Calculated properties

triclinic Ag9AuSn4 (P1), pair in the far arrangement
functional: HSE06
D(E) averaged from about 0.4 eV below to about 0.4 eV above EF: 0.263 states/eV per atom

Ca5Ir3O12 (P-62m)
functional: r²SCAN+SOC
D(E) averaged from about 0.4 eV below to about 0.4 eV above EF: 0.402 states/eV per atom

HfAg4Au4 (Cm)
functional: PBEsol
D(E) averaged from about 0.4 eV below to about 0.4 eV above EF: 0.480 states/eV per atom
ΔH_mix relative to HfAu8 (I4/mmm) and HfAg8 (I4/mmm): -53.76 meV/atom

rhombohedral SrTi4O8 (R-3m), La_Sr defect, 1-in-4 replacement
functional: HSE06
D(E) averaged from about 0.4 eV below to about 0.4 eV above EF: 0.213 states/eV per atom

hexagonal YAgAl (P-62m)
functional: PBEsol
D(E) averaged from about 0.4 eV below to about 0.4 eV above EF: 0.596 states/eV per atom

tetragonal PdAuSn (I4mm), Cd_Au defect, 1-in-9 replacement
functional: r2SCAN
D(E) averaged from about 0.4 eV below to about 0.4 eV above EF: 0.363 states/eV per atom

tetragonal CaFePN (P4/nmm), Cd_Ca defect, 1-in-8 replacement
functional: HSE06
D(E) averaged from about 0.4 eV below to about 0.4 eV above EF: 0.214 states/eV per atom

Zr4NbNi5Sn5 (R3m), Ge substituting for Sn (site 5 of 5), 1 in 15
functional: PBEsol
D(E) averaged from about 0.4 eV below to about 0.4 eV above EF: 0.311 states/eV per atom

tetragonal CaCuAl (I4/mmm), Va_Ca^{0} defect, 30-atom supercell
functional: HSE06
D(E) averaged from about 0.4 eV below to about 0.4 eV above EF: 0.332 states/eV per atom

cubic SrYPb6 (Fm-3m), Sr_Y^{0} defect, 32-atom supercell
functional: LAK
D(E) averaged from about 0.4 eV below to about 0.4 eV above EF: 0.398 states/eV per atom

cubic La2IrPd (Fm-3m)
functional: HISS
D(E) averaged from about 0.4 eV below to about 0.4 eV above EF: 0.468 states/eV per atom

monoclinic Ge6Si3C (Cm), Bi_Ge defect (site 3 of 6), 1-in-18 replacement
functional: r²SCAN+SOC
D(E) averaged from about 0.4 eV below to about 0.4 eV above EF: 0.171 states/eV per atom

PdAgO3 (Cmmm), neutral Ag-on-Pd antisite, 30-atom cell
functional: PBEsol
remark: doubtful: the average over energy may be far from the value at the Fermi level itself, and can even change the other way
D(E) averaged from about 0.4 eV below to about 0.4 eV above EF: 0.432 states/eV per atom

rhombohedral ScZr4Ni5Sn5 (R3m), Va_Sn^{0} defect (site 3 of 5), 45-atom supercell
functional: r2SCAN
remark: doubtful: the average over energy may be far from the value at the Fermi level itself, and can even change the other way
D(E) averaged from about 0.4 eV below to about 0.4 eV above EF: 0.399 states/eV per atom

hexagonal Rh2Al5 (P63/mmc), Mg_Al defect (next to 8 Al and 4 Rh), 1-in-20 replacement
functional: HSEsol
D(E) averaged from about 0.4 eV below to about 0.4 eV above EF: 0.183 states/eV per atom

Ta2Nb2MoSe10 (R3m), neutral Se vacancy (site 2 of 10), 45-atom cell
functional: vdW-DF
D(E) averaged from about 0.4 eV below to about 0.4 eV above EF: 0.567 states/eV per atom

ZrNiSi (Imm2), Hf substituting for Zr (site 1 of 2), 1 in 8
functional: r2SCAN
D(E) averaged from about 0.4 eV below to about 0.4 eV above EF: 0.538 states/eV per atom

tetragonal CaMg2Pd9 (P4/mmm), Pt_Pd defect (site 3 of 4), 1-in-18 replacement
functional: mBEEF
D(E) averaged from about 0.4 eV below to about 0.4 eV above EF: 0.781 states/eV per atom

Co4Ag4CuRu3 (Cm)
functional: HSE06
D(E) averaged from about 0.4 eV below to about 0.4 eV above EF: 0.384 states/eV per atom
DOS spin polarization near EF: -28.34 %
largest local magnetic moment (spin contribution): 2.403 μB

Heusler TiCo2Al (Fm-3m), Ta_Co defect, 12.5% Ta doping
functional: PBEsol
D(E) averaged from about 0.4 eV below to about 0.4 eV above EF: 0.774 states/eV per atom
DOS spin polarization near EF: 3.73 %
largest local magnetic moment (spin contribution): 0.583 μB

orthorhombic CuNiIrS4 (Imma), Al_Ir defect, 1-in-4 replacement
functional: vdW-DF-C09
D(E) averaged from about 0.4 eV below to about 0.4 eV above EF: 0.474 states/eV per atom

tetragonal MgTi2Pt2 (P4/mbm)
functional: PBEsol
D(E) averaged from about 0.4 eV below to about 0.4 eV above EF: 0.799 states/eV per atom

orthorhombic NbIr (Pmma), Ga_Ir defect (site 1 of 2), 1-in-12 replacement
functional: AM05
remark: doubtful: the average over energy may be far from the value at the Fermi level itself, and can even change the other way
D(E) averaged from about 0.4 eV below to about 0.4 eV above EF: 0.815 states/eV per atom

rhombohedral SrRhZnIn (R3m), In_Zn^{0} defect, 32-atom supercell
functional: HSE06
remark: doubtful: the average over energy may be far from the value at the Fermi level itself, and can even change the other way
D(E) averaged from about 0.4 eV below to about 0.4 eV above EF: 0.447 states/eV per atom

orthorhombic Ta5Cr (Cmmm), Va_Cr^{0} defect, 24-atom supercell
functional: HSE06
D(E) averaged from about 0.4 eV below to about 0.4 eV above EF: 0.886 states/eV per atom

Ta4AlC3 MAX phase, La_Ta defect (6-fold site), 4.17% La doping
functional: optB88-vdW
D(E) averaged from about 0.4 eV below to about 0.4 eV above EF: 0.269 states/eV per atom

MnAl3 (I4/mmm)
functional: HSE06
D(E) averaged from about 0.4 eV below to about 0.4 eV above EF: 0.348 states/eV per atom
DOS spin polarization near EF: 2.42 %
largest local magnetic moment (spin contribution): 3.475 μB

trigonal UV2O6 (P-31m), Nb_V defect, 25% Nb doping
functional: PBEsol
remark: doubtful
D(E) averaged from about 0.4 eV below to about 0.4 eV above EF: 0.662 states/eV per atom
DOS spin polarization near EF: 86.41 %

orthorhombic RhNiCu2Al4 (Amm2), Va_Al^{0} defect (site 2 of 2), 32-atom supercell
functional: r2SCAN
D(E) averaged from about 0.4 eV below to about 0.4 eV above EF: 0.320 states/eV per atom

W3MoC2 (P2/m)
functional: r²SCAN+SOC
D(E) averaged from about 0.4 eV below to about 0.4 eV above EF: 0.488 states/eV per atom

tetragonal Fe8Al (I4/mmm)
functional: r2SCAN
D(E) averaged from about 0.4 eV below to about 0.4 eV above EF: 0.697 states/eV per atom
DOS spin polarization near EF: -49.06 %
largest local magnetic moment (spin contribution): 2.730 μB

AlB2-type TiB2, Bi_Ti defect, 1-in-8 replacement
functional: HSE12s
D(E) averaged from about 0.4 eV below to about 0.4 eV above EF: 0.175 states/eV per atom